La interstitial in a-ZrSiO4, charge +3, Fermi level at mid-gap, mean over cells' lowest sites by PBEsol on r2SCAN geometries (remark: not checked against measurements; a learned potential made the glass) -> E_sol (ref. bulk La) -5.37 eV, solution energy referenced to the isolated La atom -10.12 eV
(010)-oriented NiSi (Pnma axes, b shortest) with 14.2 bromine atoms per square nanometer adsorbed on its previously bare surface, 1.13 nm² cell by r2SCAN+rVV10 (remark: a rebuilt layer, which a real surface needn't reach; from a provisional projection; the starting surface has a lower form) -> average ICOHP per intact back bond to Ni or Si on the modified surface, for surface Si coordinated by 1 added Br -2.08 eV